With r2SCAN meta-GGA, we obtain for Ar trapped at a vacancy in tungsten (W) (No. 229) (Ar adjacent to 14 W) (remark: rough, from a coarse k-mesh) a relaxation volume of 1.6 Å³. With harmonic transition-state theory on RPBE//rev-vdW-DF2, we obtain for Hf(NH3)Br2* → Hf(NH2)Br2* + H* on Hf/N-terminated HfN(100) (remark: the barrier may be too low, as DFT didn't follow the whole path) a log10 of the forward rate constant in s⁻¹ (200 °C) of 6.6, a log10 of the forward rate constant in s⁻¹ (300 °C) of 7.6, a log10 of the forward rate constant in s⁻¹ (400 °C) of 8.3 and a log10 of the backward rate constant in s⁻¹ (300 °C, per site at unit coverages) of -1.0. Calculations on the (Si_Al–Si_Al) defect complex in sapphire (aluminum oxide) (charge -1, spin 1/2, about C3 symmetry, nucleus: Si with 3 O at 1.63 Å and 1 Si at 2.15 Å, part of the defect, 2.15 Å from the atom with the most spin) with HSE06 hybrid DFT (remark: this charge is never the stable one) yield a net spin on the atom (in its Voronoi cell) of 0.005 electrons, a net s spin on the atom (in its PAW sphere) of 0.001 electrons and a net p spin on the atom (in its PAW sphere) of 0.002 electrons. Calculations on the reaction Ni(EtCp)2* → Ni(cyclo[C(CHCH3)CHCHCHCH])(EtCp)* + H* on Ni/Si-terminated NiSi(111) precovered with 7.8 Ni per nm² (cell cross-section 1.54 nm^2) with rev-vdW-DF2 (remark: this method missed its lab check on clean surfaces' barriers; an adsorbate's ring lies on the surface, and has nearly left its metal) yield an activation barrier from the adsorbed reactant of 0.87 eV. Calculations on an O atom (bonded to 3 In and 1 Zn; 2.76 Å from the defect) at interstitial H (charge -1; as a hydroxyl; nearest metals In at 2.6 Å, In at 2.8 Å, In at 2.8 Å, In at 2.8 Å and In at 2.8 Å) in indium zinc oxide (amorphous, 5 In per 1 Zn) with HSE06 on r2SCAN geometries (remark: such values missed their lab check; a learned potential made the glass; it may ionize in a larger cell; metals trap two of the electrons, and in HSE06 such forms are almost never as stable as charge +1; includes a lasting rearrangement of the glass) yield a quadrupole coupling C_Q of ¹⁷O of -2.46 MHz. Calculations on a C atom (bonded to N and 3 C; one of 2 alike) of intact adsorbed SiH2(NHtBu)2 on HfO2(-111) (monoclinic, clean surface) (adsorbed at an areal density of 0.76/nm²) with PBEsol ΔSCF on r2SCAN+rVV10 geometries (remark: its lab check passed, but had no case like this; at best metastable, as a reacted form is lower) yield a core-level C 1s binding energy (from the vacuum level of the adsorbate-free surface, calibrated to one measured line) of 291.28 eV. With transition-state theory on r2SCAN+rVV10, we obtain for a single W adatom on one pseudomorphic layer of Pd grown on Cu(100) (remark: not checked against measurements; a lower site may have been missed; the adatom is metastable, as it's lower once it enters or rearranges the surface; the adatom is partly embedded, or the surface buckles under it; probably depends on the cell's size; the added element's arrangement is assumed; the prefactor is assumed, and may be tenfold off) a rate per path of exchange with a surface atom (25 °C) of 89000 s⁻¹, a rate per path of exchange with a surface atom (100 °C) of 4.2e+06 s⁻¹, a rate per path of exchange with a surface atom (250 °C) of 3.7e+08 s⁻¹ and a rate per path of exchange with a surface atom (400 °C) of 4.7e+09 s⁻¹. With r2SCAN+rVV10, we obtain for the reaction H(g) + F* → HF(g) (abstraction by a radical) at a surface Si atom on 4H-polytype SiC(11-20) otherwise covered by H (neighbouring C capped by H, 1.07 nm² simulation cell) a zero-point correction to the activation barrier (from the adsorbed state) of 0.00 eV, a zero-point correction to the transition-state energy (relative to the separated reactants) of 0.02 eV, a zero-point correction to the adsorption energy before reaction of 0.02 eV and a zero-point correction to the reaction energy (from the separated reactants to the separated products) of 0.16 eV. Calculations on the dissociation of SiBr3CH3* into SiBr2CH3* and Br* on Si-terminated hexagonal MoSi2(10-11) with rev-vdW-DF2 (remark: the surface itself rearranges) yield a Si-Br distance in the transition state (breaking bond) of 2.57 Å, a magnitude of the transition state's imaginary frequency (rigid slab) of 76 cm-1, a net Bader charge on the adsorbate in the transition state of -0.26 e and a zero-point correction to the forward barrier of -0.03 eV. With PBEsol on rescaled r2SCAN geometries, we obtain for B trapped at a vacancy of Mo in Mo3Si (Pm-3n) (B next to 2 Si and 6 Mo) (remark: not checked against measurements) a binding energy of interstitial B to the vacancy (positive if they attract, without zero-point energy) of 3.50 eV and a binding energy of interstitial B to the vacancy (positive if they attract, with zero-point energy from r2SCAN) of 3.55 eV. With RPBE on r2SCAN geometries, we obtain for one impact of a neutral 25 eV Ar atom on amorphous SiO2 with 2.1 OSiMe3 and 2.1 OH per nm² (incident along the normal, aimed at a point 0.1 Å from the highest Si atom, on a line that passes 1.55 Å from H 1.8 Å above the top and 1.67 Å from H 1.9 Å above the top, slab at 0 K, at the moment of the greatest force on the projectile) (remark: not checked against measurements; one trajectory, not a mean; a learned potential made the glass) a potential energy (relative to the slab at rest and the projectile far away) of 14.03 eV. Calculations on a free-standing 1.14 nm thick (110) film of WSi2 (I4/mmm) (5 atomic layers, with 5.6 O atoms/nm² adsorbed in an ordered layer on the top face, 300 K, current along [1-1-1]) with PBEsol on rescaled r2SCAN geometries (remark: not checked against measurements) yield a ballistic conductance per width (Fermi level shifted by -0.2 eV) of 6.65 G₀/nm, a ballistic conductance per width (Fermi level shifted by -0.1 eV) of 6.23 G₀/nm, a ballistic conductance per width (Fermi level shifted by +0.1 eV) of 5.24 G₀/nm and a ballistic conductance per width (Fermi level shifted by +0.2 eV) of 4.66 G₀/nm. Calculations on an O atom (of a hydroxyl; neighbours In at 2.25 Å (which has 5 O), In at 2.27 Å (5 O), In at 2.51 Å (7 O); H at 0.979 Å; 0.98 Å from the defect) at interstitial H (charge +1; as a hydroxyl; nearest metals Zn at 2.5 Å, In at 2.5 Å, In at 2.8 Å, In at 2.9 Å and Ga at 2.9 Å) in a-In–Ga–Zn–O with cation ratio In:Ga:Zn = 3:1:2 with r2SCAN meta-GGA (remark: such values missed their lab check; a learned potential made the glass) yield a quadrupole coupling C_Q of ¹⁷O of -5.40 MHz and a field-gradient asymmetry η of 0.26. Calculations on a single Rh adatom at a B step (with a triangular microfacet) of Ag(111) with r2SCAN+rVV10 (remark: the adatom is metastable, as it's lower once it enters or rearranges the surface) yield a distance to the nearest Ag atom (at the step's foot) of 2.62 Å, a Bader charge (at the step's foot) of -0.16 e and a magnitude of its Hirshfeld spin moment (at the step's foot) of 0.92 μB. With HISS, we obtain for a F_O center in disilicon dinitride oxide (Si2N2O) (No. 36) (net magnetization 0 μB (q = +1), 1 μB (q = 0)) (remark: one charge is never the lowest (negative U); such values missed their lab check) a relaxation energy (charge +1, from the geometry of charge 0) of 2.77 eV. With rev-vdW-DF2, we obtain for ZrCpCl adsorbed on Al-terminated D023-ZrAl3(110) a net Bader charge on the adsorbate of 0.04 e, a work function change on adsorption (one adsorbate per 1.47 nm²) of -0.24 eV and a highest harmonic wavenumber of the adsorbate of 3157 cm-1. With r2SCAN meta-GGA, we obtain for N on O's site next to N on O's site in rhombohedral LaAlO3 (R-3c) (charge +3, C1 symmetry) a bond length N-N (at the defect) of 1.183 Å and a net spin moment of 1 μB. With harmonic transition-state theory on optB88-vdW//rev-vdW-DF2, we obtain for H atom transfer from adsorbed CH3CHCH to the Al-terminated NiAl(100) surface, leaving CH3CCH* (remark: the same calculation in rev-vdW-DF2 missed its lab check on barriers) a log10 of the forward rate constant in s⁻¹ (200 °C) of 10.2, a log10 of the forward rate constant in s⁻¹ (300 °C) of 10.7, a log10 of the forward rate constant in s⁻¹ (400 °C) of 11.1 and a log10 of the backward rate constant in s⁻¹ (300 °C, per site at unit coverages) of 6.0. With r2SCAN meta-GGA, we obtain for an In atom (bonded to 5 O; to 6 O without the defect; 2.37 Å from the defect) at an O vacancy (charge +2; the missing O was bonded to 4 In; nearest metals In at 2.2 Å, In at 2.4 Å, In at 2.7 Å, In at 2.8 Å and In at 3.5 Å) in amorphous In-Ga-Zn oxide (In:Ga:Zn = 10:1:1) (remark: not checked against measurements; a learned potential made the glass; without the cell's charged background, about 0.2 eV higher per unit of positive charge; with the core hole its sign may differ) an initial-state In 1s binding-energy shift (relative to its element's mean in the defect-free film) of 0.05 eV and an initial-state In 1s binding-energy shift (relative to the same atom without the defect) of 0.47 eV. With PBEsol on HSE06 geometries, we obtain for the (C_N–B_Al) defect complex in wurtzite aluminum nitride (No. 186) (charge +2, spin 1/2, about Cs symmetry, nucleus: Al with 4 N at 1.88 to 1.93 Å, 4.97 Å from the atom with the most spin, mean of 2 alike) a net spin on the atom (in its Voronoi cell) of 0.003 electrons. Calculations on the etch step Br2(g) → Br (on 1 As) + Br (on 1 In) (Br2 breaking its Br-Br bond) on bare (110)-oriented InAs substrate (supercell cross-section 1.57 nm²) with r2SCAN+rVV10 (remark: the saddle may be that of another motion; charges from the smooth valence density) yield a total Bader charge of the atoms that came from the gas (at the transition state) of -0.52 e. With HSE06 on r2SCAN geometries, we obtain for Ni migration by the vacancy mechanism in NbC (Fm-3m) (on C's site, paired with a vacancy of C) (remark: not checked against measurements; a hybrid on so coarse a k-mesh is unreliable in a metal; activation energies built on it missed their lab check) a migration barrier (in all three dimensions) of 2.56 eV. Calculations on an O atom (bonded to 1 In and 2 Ga; 3.40 Å from the defect) at an O vacancy holding two H (charge +2; as one H on metal and a hydroxyl; the missing O was bonded to 1 In and 2 Ga; nearest metals Ga at 1.8 Å, Ga at 1.9 Å, In at 2.3 Å, Ga at 3.1 Å and Ga at 3.3 Å) in indium gallium oxide (amorphous, 1 In per 5 Ga) with LAK on r2SCAN geometries (remark: such values missed their lab check; a learned potential made the glass) yield a quadrupole coupling C_Q of ¹⁷O of 3.26 MHz. With a collision-limit estimate on ωB97M(2)//PBE0-D3(BJ), we obtain for the gas-phase reaction In(NMe2)2(OH) → In(NMe2)(OH) + NMe2 (remark: not checked against measurements) a log10 of an upper bound on the high-pressure rate constant in s⁻¹ (300 °C) of -1.6 and a log10 of an upper bound on the high-pressure rate constant in s⁻¹ (400 °C) of 1.6. With ωB97M-V//ωB97X-D3(BJ), we obtain for the gas-phase dissociative ionization e⁻ + SbMe2(NHtBu) → SbMe(NHtBu)⁺ + CH3 + 2 e⁻ (remark: not checked against measurements) a thermochemical threshold energy at 0 K of 8.82 eV. Calculations on H elimination from adsorbed cyclo[CH2CH2CH2CH2CH2CH2CH2CH] to cyclo[CH2CH2CH2CH2CH2CH2CHCH]* and H* on the η2-CuAl(001) surface terminated by both Al and Cu (axes b < c < a) with harmonic transition-state theory on r2SCAN+rVV10//rev-vdW-DF2 (remark: the same calculation in rev-vdW-DF2 missed its lab check on barriers) yield a log10 of the forward rate constant in s⁻¹ (200 °C) of 2.6, a log10 of the forward rate constant in s⁻¹ (300 °C) of 4.5, a log10 of the forward rate constant in s⁻¹ (400 °C) of 5.8 and a log10 of the backward rate constant in s⁻¹ (300 °C, per site at unit coverages) of 6.1. Calculations on an O vacancy holding one H (charge 0; as H on metal; the missing O was bonded to 1 In and 2 Ga; nearest metals Ga at 1.7 Å, Ga at 1.9 Å, In at 2.4 Å, Ga at 3.4 Å and Zn at 3.5 Å) in a-In–Ga–Zn–O with cation ratio In:Ga:Zn = 1:4:1 with r2SCAN meta-GGA (remark: not checked against measurements; a learned potential made the glass; it may ionize in a larger cell; this form is never the stable one in HSE06) yield a standard deviation of the whole ESR pattern from In, Ga and H hyperfine splittings of 128.2 mT, a standard deviation of the whole ESR pattern from In, Ga and H hyperfine splittings (without the nucleus that adds most) of 48.4 mT and a participation ratio of the spin (as a share of a cell of about 170 atoms) of 0.025. Calculations on CH2OH coadsorbed with EtCp on Rh(111) (EtCp preadsorbed at 1.9 nm⁻²) (cell cross-section 1.57 nm^2) with rev-vdW-DF2 yield a shortest bond from adsorbate C to surface Rh of 2.06 Å, a shortest bond from adsorbate O to surface Rh of 2.33 Å, a C-H bond length within the adsorbate of 1.10 Å, a C-O bond length within the adsorbate of 1.46 Å and a O-H bond length within the adsorbate of 0.99 Å. Calculations on Mn on Ge's site in diamond-cubic Ge (Fd-3m) (at the measured lattice, charge -1, spin 2, about Cs symmetry, nucleus: Ge with 3 Ge at 2.43 to 2.44 Å and 1 Mn at 2.46 Å, 2.46 Å from the atom with the most spin) with DD-PBE0 on HSE06 geometries (remark: the isotropic part lacks core polarization) yield an isotropic ⁷³Ge hyperfine coupling a of 1.11 MHz and an axial ⁷³Ge hyperfine coupling b (A∥ = a + 2b) of 0.23 MHz. Calculations on the band of the C-H stretch of CH3 bonded to N (one mode per cell) at the reacting site after the step N-Hf(NH2)(NEtMe)2* + NH3 → N-Hf(NH2)2(NEtMe)* + HNEtMe (earlier: Hf(NEtMe)4 binds at N-H and loses NEtMe as HNEtMe, then NH3 replaces the grafted group's NEtMe with NH2, releasing HNEtMe) on β-Si3N4(0001) with 6.0 NH2 and 6.0 NH per nm² (1.5 nm² cell) with rev-vdW-DF2 (remark: the product may have lower forms) yield a mean length of the stretching bonds of 1.112 Å. Calculations on a Cd_Sn center in cassiterite (stannic oxide) (charge -1, spin 1/2, about C2h symmetry, nucleus: Sn with 6 O at 2.04 to 2.07 Å, 2.04 Å from the atom with the most spin, mean of 2 alike) with PBEsol on HSE06 geometries (remark: the isotropic part lacks core polarization) yield an isotropic ¹¹⁹Sn hyperfine coupling a of 82.9 MHz and an axial ¹¹⁹Sn hyperfine coupling b (A∥ = a + 2b) of -2.89 MHz. Calculations on a Zn atom (bonded to 3 O; to 4 O without the defect; 2.48 Å from the defect) at an O vacancy with one H 3.0 Å away (charge -1; as H on metal; the missing O was bonded to 2 Ga and 2 Zn; the metals nearest to the vacant site are Ga at 1.1 Å, Ga at 1.7 Å, Zn at 2.5 Å, Ga at 3.2 Å and Zn at 3.4 Å) in gallium zinc oxide (amorphous, 2 Ga per 1 Zn) with r2SCAN meta-GGA (remark: not checked against measurements; a learned potential made the glass; metals trap two of the electrons; includes a lasting rearrangement of the glass; without the cell's charged background, about 0.2 eV higher per unit of positive charge; with the core hole its sign may differ) yield an initial-state Zn 1s binding-energy shift (relative to its element's mean in the defect-free film) of 0.73 eV and an initial-state Zn 1s binding-energy shift (relative to the same atom without the defect) of 0.98 eV.